* TiHfCN (space group P4/mmm), +1.6% uniaxial strain along [001]: DFT (LDA) density of states N(E) averaged over approximately E_F ± 0.2 eV 0.311 states/eV per atom, average v_F 6.349 10⁵ m/s
* Y3InN4 (space group C2/m): SevenNet-l3i5 (machine-learned potential) heat of formation -1.23 eV atom⁻¹
* Ni2Pt (space group #139): DFT-PBE net magnetization 0.54 μB/atom
* Hg6S5Se (space group #156): Stillinger-Weber (force field) softest optical mode frequency at q = 0 (negative if unstable) 25.42 1/cm